First-principles data

crystal; system; functional; remark; ZPVE correction to the activation barrier from the adsorbed state [eV]; ΔZPE_ads (before reaction) [eV]
fluorinated bixbyite In2O3(111) with 3.4 F/nm²; ligand transfer F* + HBr → Br* + HF, which hands Br to a top In atom (originally bonded to 3 O and 3 F), lateral cell area of 1.78 nm²; r2SCAN+rVV10; the reagent may bind far more strongly at the surface's O; -0.01; 0.03